Calculated properties

r²SCAN+rVV10 predicts that Hf0.5Zr0.5O2 in the tetragonal P42/nmc structure with La replacing 6.25% of the cations and H replacing 3.12% of the anions (σ = 0, single SQS configuration, Hf15Zr15La2O62H2) has an average effective coordination number of La of 7.7, a mean interatomic distance from La to its bonded neighbors of 2.399 Å, an average effective coordination number of Hf of 6.3, a mean interatomic distance from Hf to its bonded neighbors of 2.125 Å, an average effective coordination number of Zr of 6.8 and a mean interatomic distance from Zr to its bonded neighbors of 2.155 Å. r²SCAN+rVV10 predicts that monoclinic (P21/c) ZrO2 with La on 6.25% of the cation sites and Cl on 3.12% of the anion sites (stress-free, one quasi-random Zr30La2O62Cl2 cell) has an average effective coordination number of La of 6.4, a mean interatomic distance from La to its bonded neighbors of 2.384 Å, an average effective coordination number of Zr of 6.6, a mean interatomic distance from Zr to its bonded neighbors of 2.149 Å, an average effective coordination number of O of 3.4 and a mean interatomic distance from O to its bonded neighbors of 2.154 Å.